HSE06 on r2SCAN+rVV10 geometries gives an isolated slab with 4 metal-atom layers built from bulk ferroelectric Pca21 ZrO2 in the (001) orientation ([001] polar axis, fluorine replacing oxygen 2 for 1, 2 O replaced per 27 Å² on each face, face polarity from the unrelaxed cut) (remark: not checked against measurements) a relative energy of the parent bulk polymorph, referenced to bulk monoclinic P21/c of 62.7 meV per cation.
r²SCAN predicts that an O atom (bonded to 2 In and 1 Ga; 2.67 Å from the defect) at interstitial H (charge -1; as H on metal; nearest metals Ga at 1.6 Å, Zn at 2.0 Å, In at 2.7 Å, Zn at 3.0 Å and Zn at 3.3 Å) in amorphous indium gallium zinc oxide with an atomic ratio of In:Ga:Zn = 4:2:3 (remark: not checked against measurements; a learned potential made the glass; usually not the lowest form at this charge; without the cell's charged background, about 0.2 eV higher per unit of positive charge; with the core hole its sign may differ) has an O 1s binding energy shift without final-state effects, relative to the O average in the defect-free film of -0.49 eV and an initial-state chemical shift of the O 1s XPS binding energy from the same atom's defect-free value of -0.14 eV.
rev-vdW-DF2 on r2SCAN+rVV10 geometries predicts that one Rh atom on free-standing monolayer 1T-PtSe2 with one Se vacancy in the upper face (remark: the same calculation in r2SCAN+rVV10 missed its lab check; a lower state that displaces an atom of the sheet isn't counted) has an adsorption energy at the most stable site, relative to the isolated atom (positive = bound) of 4.97 eV and an energy relative to an adatom on the pristine sheet at its deepest site of -1.64 eV.
PBE0-D3(BJ)//ωB97X-D3(BJ) gives the gas-phase dissociative electron attachment e⁻ + SnH3(OiPr) → SnH2(OiPr) + H⁻ (remark: not checked against measurements) a thermochemical threshold E_th(0 K) of 2.40 eV.
r2SCAN+rVV10 predicts that the reaction Al-O + H2O → Al-OH + H-O of one molecule with one Al-O bond in Zr2Al2O7 in non-crystalline form (single typical site, bond length 1.81 Å, target Al coordination: 5 O, leaving O coordination: 1 Al and 2 Zr, angles to the bond at O: 112°, 133°) (remark: this method missed its lab check on reaction energies; a learned potential made the glass; other bonds change too; the search is unsure in glasses with a metal; the attacked bond doesn't fully break) has an E(product) − E(empty glass) − E(free molecule) of 0.64 eV.
r2SCAN on PBEsol geometries gives structurally amorphous Ir80Al20 (melted and then quenched) (remark: a learned potential made the glass) a total DOS per atom at the Fermi energy of 0.83 states/(eV atom).
r2SCAN+rVV10 predicts that Zr-alloyed CaTiO3 perovskite with 3 Zr on the Ti sublattice per 8 formula units (space group P1, single quasi-random configuration, relaxed stress-free cell, referred to pseudocubic axes a ≤ b ≤ c) (remark: not checked against measurements; the cell is polar, so this may be a frozen ferroelectric's response; includes local shifts around the defects) has a polarization estimated from nominal ionic charges of 6.3 μC/cm².
PBEsol gives GaN (wurtzite), Zn content 8.33% and Hf content 8.33% of cation sites ((0001) layer biaxially strained by 0%, one Ga40Zn4Hf4N48 quasirandom cell, no configurational averaging) (remark: not checked against measurements) a kt² of 3.5 %.